compound  symmetry  system  functional  remark  result  measured
Ca-Au-Ga compound CaAuGa6  P4/mmm, #123  (001) in-plane biaxial strain of -3%  PBEsol  doubtful: the k-mesh, or the interpolation on it, may be too coarse  electronic DOS in a window of about ±0.2 eV centered on the Fermi energy 0.244 states/eV per atom  -
Zr3PO  R-3  -  SevenNet-0 (machine-learned potential)  -  lowest ω_opt(Γ) (< 0 if imaginary) 100.5 cm⁻¹  -
Ag-Cu-Zn compound AgCu3Zn4  P4/mmm, #123  -  PBEsol  -  electronic DOS in a window of about ±0.2 eV centered on the Fermi energy 0.247 states/eV per atom  -
ScSbSe3  -  2D form  r2SCAN  doubtful  electron affinity 5.15 eV  -
Rh-Co-Ni-Zn compound Rh4CoNiZn6  I4/mmm, #139  -  r2SCAN  -  calculated band gap 0.00 eV  -
face-centered cubic molybdenum  -  -  HSE06  -  calculated band gap 0.00 eV  Mo (Im-3m): band gap 0 eV (a metal, no gap)
Th4N2Sb2SO  C222, #21  using the Th4N2Bi2SO cell parameters  r2SCAN  -  energy at which optical absorption first reaches 10 per micrometre 1.238 eV; reflectivity R(λ = 589 nm) 38.35 %; n at 589 nm 3.918; k at 589 nm 1.111; n at 193 nm 1.599; k at 193 nm 1.747  -
Ga4Al3Sb3As4  Imm2, #44  -  HSE12  -  calculated band gap 1.27 eV  -